The reaction O-WF5* + MeOH → O-WF4(OMe)* + HF (co-reactant's ligand exchange; following O-H* + WF6 → O-WF5* + HF; the grafted W is bonded to one O of the surface) on α-cristobalite SiO2(101) with 4.9 single silanols per nm² (1.63 nm² cell) was studied in RPBE//r2SCAN+rVV10 (remark: r2SCAN+rVV10 missed its lab check on barriers), where its intrinsic activation energy (adsorbed state to transition state) equals 1.55 eV, its E(TS) − E(separated reactants) equals 1.14 eV and its activation barrier for the reverse reaction, starting from the adsorbed products equals 1.23 eV.